DFT results

A neutral N monovacancy (next to 1 Ge and 2 Si) in ordered Ge$_{0.5}$Si$_{2.5}$N$_4$ (I-4, #82) (supercell size: 28 atoms) was studied in GGA-PBE, where its total spin magnetic moment of the cell equals 0.999 Bohr magnetons and its largest atomic spin magnetic moment equals 0.163 Bohr magnetons. S replacing N (site 4 of 4) in alpha-silicon nitride (P31c, #159) (on 1 of 16 sublattice sites) was studied in GGA-PBE (remark: doubtful: the moment doesn't fit the electron count, so bands are partly filled on this k-mesh), where its total spin magnetic moment of the cell equals 0.889 Bohr magnetons and its largest atomic spin magnetic moment equals 0.068 Bohr magnetons.